Simulation summary

crystal & space group & system & measured & method & remark & net magnetic moment [μB per atom] \\
\hline
Mg4Ce2PtCu & Pm & - & - & DFT (PBEsol) & - & 0.21 \\
(11$\bar{2}$0)-oriented Co$_{3}$Ni surface & R$\bar{3}$m & film 4.9 angstroms in thickness & - & vdW-DF-C09 & - & 1.46 \\
Nb2Fe & I4/mmm & (100) surface, 7.8 Å film & - & vdW-DF-C09 & - & 0.44 \\
Fe$_{4}$CoPt$_{2}$Ni & P4mm & - & - & DFT (PBEsol) & - & 1.74 \\
(010)-oriented MnRhP surface & Pnma & film 7.2 angstroms in thickness & - & DFT (r2SCAN) & - & 1.26 \\
Co$_{5}$Pt$_{6}$Ni & Immm & - & - & DFT (PBEsol) & - & 1.01 \\
(10$\bar{1}$0)-oriented BaCrS$_{3}$ surface & P6$_{3}$/mmc & film 17.1 angstroms in thickness & - & DFT (r2SCAN) & - & 0.40 \\
Mo$_{3}$Co & Pm$\bar{3}$n & - & - & MVS & - & 0.57 \\
copper niobate & - & film with its surfaces parallel to the (100) planes, ~11 Å thick, indexed on the ordered crystal's axes, outermost O replaced by S & - & DFT (PBEsol) & - & 0.03 \\
Ir$_{5}$CoAl$_{4}$ & - & film with its surfaces parallel to the (110) planes, roughly 8 Å in thickness, outermost Co sites occupied by Rh & - & DFT (PBEsol) & - & 0.14 \\
RuCo$_{2}$Ni$_{2}$Al$_{5}$ & Amm2 & - & - & DFT (PBEsol) & - & 0.02 \\
Zr$_{8}$CrFe$_{2}$Pt & C222 & - & - & optPBE-vdW & - & 0.04 \\
RbEuS2 & R-3m & - & - & HISS & - & 1.50 \\
L12 CrPt$_{3}$ & - & - & saturation moment per atom 0.545 μB (Cu3Au type, 0 K, ordered state) & DFT (r2SCAN) & - & 0.75 \\
Fe$_{6}$NiPt & P4/mmm & - & - & DFT (PBEsol) & - & 2.10 \\
(010)-oriented MoInO$_{4}$ surface & Cmmm & film 13.6 angstroms in thickness & - & vdW-DF-C09 & - & 0.13 \\
(001)-oriented CaCo$_{4}$In$_{6}$ surface & I$\bar{4}$2m & film 4.8 angstroms in thickness & - & DFT (r2SCAN) & - & 0.50 \\
Mg$_{2}$CoBr$_{6}$ & P$\bar{3}$1m & 2D sheet, 1 ML & - & HSEsol & - & 0.33 \\
La2Mn2O3Se2 & I4/mmm & - & - & WC & not the ground state & 0.98 \\
K2PuCl6 & C2/m & (110) surface, 17.6 Å film & - & DFT (PBEsol) & - & 0.44 \\
(100)-oriented Cu$_{2}$Ge$_{3}$O$_{8}$ surface & C2/m & film 9.6 angstroms in thickness & - & DFT (r2SCAN) & not the ground state & 0.15 \\
FeCo$_{2}$Pd$_{2}$ & P$\bar{1}$ & - & - & DFT (PBEsol) & - & 1.37 \\
RhCo$_{3}$ & P6$_{3}$/mmc & - & - & hybrid DFT (HSE06) & doubtful: the cells may be in different spin or electronic states, so their differences needn't come from the stated change & 1.70 \\
(10$\bar{1}$0)-oriented FePt$_{2}$ surface & P$\bar{6}$2m & film 19.1 angstroms in thickness & - & r2SCAN+rVV10 & - & 1.36 \\
(110)-oriented CrMnCoSi surface & F$\bar{4}$3m & film 7.9 angstroms in thickness & - & BEEF-vdW & doubtful & 0.42 \\
BaSrLa$_{2}$CoTe$_{2}$O$_{12}$ & R3 & - & - & LDA+U & - & 0.16 \\
Ti3RhCo4Ir4 & P2/m & - & - & r2SCAN+rVV10 & - & 0.57 \\
NaCl-type neptunium monoselenide & - & - & - & DFT-LDA & - & 2.00 \\
DyAl$_{2}$Si$_{2}$ & P$\bar{3}$m1 & - & - & DFT (r2SCAN) & not the ground state & 0.92 \\
Y3Fe4Ga4 & I-43m & (001) surface, 3.6 Å film & - & hybrid DFT (HSE06) & - & 0.82 \\
(100)-oriented EuFeO$_{3}$ surface & Pnma & film 5.3 angstroms in thickness & - & HISS & not the ground state; doubtful: the result may owe much to the strain of another method's geometry & 1.80 \\
Ni4Au2Cu2Ag & Cm & - & - & hybrid DFT (HSE06) & - & 0.42 \\